Compound, Space group, System, Method, Remark, Result
"C replacing O, with added H, close to the interface of the a-SiO₂/a-InGaZnO₄ heterostructure, model no. 2", -, "depth in a-SiO₂ = 1.7 Å, relative to interface 1", r²SCAN, one site in one model; includes a wider rearrangement of the stack; an unsure charge correction; the passivant doesn't stay bonded at the defect; a nearby site is lower; a lower state of another sort isn't counted; not checked against measurements, detachment energy of hydrogen as a free atom when the Fermi level lies at the valence band edge of amorphous InGaZnO₄ 3.32 eV
Dy2O3, Ia-3, "Bi on Dy's site, on the 8a site with 6 O neighbours at a mean 2.28 Å, in the growth that favours it most, with chemical potentials relative to the elements of -1.56 eV for Bi and -7.83 eV for Dy", r2SCAN with HSE06 band edges, the guest's 4f shell is frozen; not checked against measurements, formation energy E_f of the defect with charge +2 for a Fermi level at the top of the valence band -3.22 eV; formation energy E_f of the defect with charge +1 for a Fermi level at the top of the valence band -1.44 eV; formation energy E_f of the defect with charge 0 for a Fermi level at the top of the valence band 0.25 eV; formation energy E_f of the defect with charge -1 for a Fermi level at the top of the valence band 4.99 eV; formation energy E_f of the defect with charge -2 for a Fermi level at the top of the valence band 9.71 eV; formation energy (EF = Eg/2) 0.25 eV
gaseous SiH(SiH3)2, -, name: hydridobis(silyl)silicon, binary-encounter-Bethe (BEB) theory on G0W0 levels//ωB97X-D3(BJ), not checked against measurements, "σ_ion (total, electron impact, 70 eV) 13.7 Å²; σ_ion (total, electron impact, 100 eV) 12.5 Å²; σ_ion (total, electron impact, 200 eV) 9.01 Å²; σ_ion (total, electron impact, 500 eV) 4.91 Å²; σ_ion (total, electron impact, 1000 eV) 2.88 Å²"
"silanol-terminated SiO₂ (α-cristobalite, (101) face) with 4.9 single ≡Si–OH sites per nm²", -, "C atom (in C7H12NZr; bonded to 3 H and N; one of 2 alike) of the adsorbed product of the step O-Zr(C5H5)(NMe2)2* → O-ZrH(C5H5)(NMe2)* + MeN=CH2 (earlier: ZrCp(NMe2)3 binds at O-H and loses NMe2 as HNMe2), 0.61 nm⁻² coverage", HSE06 ΔSCF on r2SCAN+rVV10 geometries, not checked against measurements; the product may have lower forms, ΔBE(C 1s) relative to C bound to 3 H and N in CpZr(NMe2)3 vapor 0.12 eV
rhodium metal, Fm3̄m, "cleavage through a sheet of interstitial He in the (111) plane, 4.0 He atoms/nm² (1 per 4 primitive surface cells), charge-neutral supercell, cleaved between atomic layers 2.19 Å apart", r²SCAN, r2SCAN probably overstates the clean faces' magnetism, rigid separation energy in the large-separation limit 2.435 J m-2
beta-silicon nitride, -, "(V_N + Hf_Si) complex, on N bonded to 3 Si at 1.73 Å on average, magnetization 0 μB per cell at charge +3 and 1 μB per cell at charge +2, not the lowest-energy form at charge +2", HSE06, one charge is never the lowest (negative U), (2+/3+) thermodynamic transition level above the valence band edge 0.48 eV; (2+/3+) thermodynamic transition level below the conduction band edge 5.29 eV
H₃PO₄-assisted hydrolysis of the Si–O bond in SiF₃-OGa(OH)₂(H₂O) (gallium silicate cluster model) in aqueous solution, -, "3 added explicit waters, c(etchant) = 1 mol/L, along the associative path", ωB97M-V/C-PCM//B3LYP-D4, "this method missed its lab check; includes the metal's uptake of water; the metal may hold too few waters; forms with a further bridge, which can be much lower, were left out", "ΔG(separated reactants → reactant complex) at 25 °C -23.2 kJ mol⁻¹; G_rel of the 1st TS (forming Si–O bond, 25 °C, zero at separated reactants) 15.0 kJ mol⁻¹; relative Gibbs energy of intermediate 1 (adduct, 25 °C, separated reactants = 0) 0.4 kJ mol⁻¹; free energy at 25 °C of the second activated complex (2 hydrogen transfers) relative to the sum of the individual reactant free energies 11.8 kJ mol⁻¹; Gibbs energy ΔG of the 2nd intermediate (addition complex) relative to the infinitely separated reactants at 25 °C -6.1 kJ mol⁻¹; Gibbs free energy of the product complex relative to the separated reactants at 25 °C -20.3 kJ mol⁻¹"
m-hafnia, -, Fe_Hf, r2SCAN with HSE06 band edges, this method missed its lab check on levels, "ZPL for capture of a valence-band hole (initial charge state -2) 3.69 eV; structural relaxation energy after a defect of charge -2 captures a hole 0.77 eV; mean phonon energy Eph for capture of a hole by the -2 charge state 68 meV; lower limit of the Huang-Rhys parameter for hole capture at q = -2 11.3; classical barrier height Eb for nonradiative h⁺ capture at q = -2 2.77 eV; PL FWHM (300 K, hole capture, initial charge -2) 0.58 eV"
tetragonal STO, -, "Mn_Ti, charge 0, spin 3/2, about C1 symmetry, nucleus: O with 1 Ti at 1.91 Å, 1 Mn at 1.96 Å and 3 Sr at 2.68 to 2.77 Å, 1.96 Å from the atom with the most spin", HSE06, some of the distortion may be the host's own; its structure isn't quite that of the measured centre, "Fermi contact hyperfine coupling a_iso of ¹⁷O 0.76 MHz; axial component of the ¹⁷O hyperfine tensor, (A∥ − A_iso)/2 1.81 MHz; eQV_zz/h at the ¹⁷O nucleus -3.60 MHz; electric field gradient asymmetry parameter 0.01; Voronoi spin population of the atom 0.005 electrons; atomic s spin population ρs (PAW sphere) -0.001 electrons"
amorphous In-Zn-O with In:Zn = 5:1, -, "In atom (neighbours O at 2.13, 2.20, 2.23, 2.23, 2.28 and 2.39 Å; nearest metal Zn at 2.87 Å; 2.4 Å from the defect) at an O vacancy (charge +2; the missing O was bonded to 4 In; nearest metals In at 1.8 Å, In at 2.4 Å, In at 2.9 Å, In at 3.0 Å and Zn at 3.2 Å)", r²SCAN, "such values missed their lab check, which had only other elements; a learned potential made the glass", C_Q (e²qQ/h) of ¹¹⁵In -222 MHz; quadrupolar asymmetry parameter ηQ 0.44
second transition state in the aqueous cleavage of the Ge-Ge bond of GeH2(GeH3)-GeH3 (a cluster model of germanium) by water, -, "4 further explicit waters, in pure water, direct path with no adduct; at this point: H transfer", B3LYP-D4/C-PCM, -, Ge-Ge bond distance (bond to the leaving group) 6.184 Å; imaginary frequency (absolute value) 729 cm^-1
a Ge vacancy with added 3 H near the interface of pseudomorphic Si0.5Ge0.5 on Si(001), -, 3.5 Å into the Si0.5Ge0.5 from interface 1, HISS, one site in one model; a nearby site is lower; a lower state of another sort isn't counted; not checked against measurements, "−ΔE for the capture of 3 free H atoms, with q = 0 before and after capture 8.90 eV; Eb relative to 3 isolated H atoms (Eb > 0 if bound), EF at the valence band maximum of Si₀.₅Ge₀.₅ 8.90 eV"
bulk AlP (F-43m) in which Si substitutes for 6.25% of the P (N_Si = 1.5×10²¹ cm⁻³), -, "periodic charge-neutral doping, pristine r2SCAN lattice constants, SOC not included", HSE06 on r2SCAN geometries, not checked against measurements; its carriers are neither clearly free nor bound, "ΔE_CBM (doped minus undoped, host cores aligned) 0.053 eV; fraction of spectral weight preserved at the conduction band edge 99 %; CBM weight on Si 2.2 %"
amorphous In-Ga-Zn oxide (In:Ga:Zn = 2:1:3), -, "O atom (bonded to 1 In and 2 Zn; 3.09 Å from the defect) at interstitial H (charge -1; as H on metal; nearest metals In at 1.8 Å, Ga at 1.9 Å, Zn at 2.5 Å, Zn at 3.2 Å and In at 3.3 Å)", HSE06 on r2SCAN geometries, such values missed their lab check; a learned potential made the glass; usually not the lowest form at this charge; includes a lasting rearrangement of the glass, nuclear quadrupole coupling constant C_Q of ¹⁷O 5.54 MHz
4H-SiC, P63mc, "P on Si's site next to vanadium (V, which isn't a vacancy) on Si's site, 4H polytype, charge +1, C1 symmetry", HSE06 at r2SCAN's lattice, -, average distance between the defect P atom and 4 neighboring C atoms 1.812 Å
amorphous In-Ga oxide (In:Ga = 1:2), -, "Ga atom (bonded to 4 O at 1.85 to 1.88 Å), defect-free, quenched sample 8", r²SCAN, such values missed their lab check; a learned potential made the glass, quadrupole interaction constant C_Q of the ⁷¹Ga nucleus 12.3 MHz; quadrupolar asymmetry parameter ηQ 0.09
Zn(CH₂)(CH₃) + HCl abstraction channel of the gas-phase Cl + Zn(CH₃)₂ reaction, -, -, PW6B95-D3(BJ)//ωB97X-D3(BJ), the same calculation in ωB97M-V missed its lab check on activation energies; the saddle lies below the separated products, enthalpy barrier at 298 K with respect to the free reactants on the doublet potential energy surface -31.0 kJ mol⁻¹
low-density a-InGaZnO₄ model with ρ = 4.75 g·cm⁻³, -, "O atom (neighbours Ga at 1.89 Å (which has 5 O), Zn at 1.97 Å (4 O), In at 2.04 Å (5 O)), quenched sample no. 7, free of defects, convolved with a 1 eV broadening function, energies calibrated on the observed peak of ZnO", r2SCAN with a full core hole, such values missed their lab check; a learned potential made the glass, "E_onset (O K-edge, σ = 0.25 Mb) 531.68 eV; intensity-weighted mean energy of the O K-edge absorption (528–548 eV) 538.98 eV; energy position of peak 1 of 4 in the O K-edge X-ray absorption near-edge structure 533.6 eV; O K-edge photoabsorption peak location (no. 2 of 4) 539.2 eV; energy position of peak 3 of 4 in the O K-edge absorption spectrum 542.5 eV; energy of the 4th of 4 peaks in the oxygen K-edge X-ray absorption spectrum 544.8 eV"
amorphous In-Ga oxide (In:Ga = 2:1), -, "O atom (neighbours Ga at 1.90 Å (which has 4 O), In at 2.13 Å (5 O), In at 2.29 Å (6 O); 2.23 Å from the defect) at an O vacancy (charge +1; the missing O was bonded to 2 In and 1 Ga; nearest metals In at 2.0 Å, Ga at 2.0 Å, In at 2.0 Å, In at 3.5 Å and In at 3.9 Å)", LAK on r2SCAN geometries, a learned potential made the glass; the structure isn't a minimum in HSE06; it may ionize in a larger cell; this form is never the stable one in HSE06, s contribution to the local spin moment in the PAW sphere 0.005 electrons; p spin population ρp inside the atom's PAW sphere 0.049 electrons
O vacancy with added F near the interface of SiO₂ on relaxed Si₀.₅Ge₀.₅(001), -, "depth in a-SiO₂ = 0.0 Å, relative to interface 1", HSE06, one site in one model; its depth differs with its charge; this method missed its lab check, +1/-1 CTL relative to the Si₀.₅Ge₀.₅ VBM 0.50 eV
rhombohedral LAO, R3̄c, "Cu_Al, N↑ − N↓ equivalent to 0 μB at q = +2 and 1 μB at q = +1", r²SCAN, the spin is unsure; one charge would lose its carrier to a band; this method missed its lab check, (+/2+) thermodynamic transition level above the valence band edge -0.01 eV; (+/2+) thermodynamic transition level below the conduction band edge 4.40 eV
gaseous Pt(CH3)2Cp(OH), -, -, ωB97X-D3(BJ), -, permanent electric dipole moment (μ) 3.42 D
bilayer of a-HfO₂ on top of a-InGaZn₄O₇, -, Ga atom (bonded to 3 O at 1.86 to 1.92 Å and 1 N at 1.87 Å; bonded to the added N; 0.6 Å into the amorphous InGaZn4O7 from the interface) at an O vacancy with added N (charge -1; 0.9 Å into the amorphous InGaZn4O7 from the interface) in a stack, PBEsol ΔSCF on HSE06 geometries, atoms' shifts narrowly missed their lab check; one small model of the interface, "Ga 2p core-electron binding energy shift (ΔCEBE), zeroed at the interior average of the amorphous InGaZn₄O₇ film without the defect -0.59 eV; Ga 2p initial-state shift with respect to the average binding energy in the interior of the amorphous InGaZn₄O₇ without the defect -0.39 eV; Ga 2p final-state shift, referenced to the mean peak position in the interior of the pristine amorphous InGaZn₄O₇ -0.20 eV"
clean Si(001)-2×1, -, "band of the antisymmetric Si-C stretch of C bonded to four Si (mixed with the bend of SiH bonded to C and two Si; skeletal bend at C bonded to four Si; one mode per cell) at the reacting site after the step SiH2Cl2(g) → SiHCl2* + H* (at the two atoms of one dimer (bare Si and bare C)), 2.4 nm² cell", PBEsol, the product may have lower forms, mean length of the bonds involved in the stretch 1.959 Å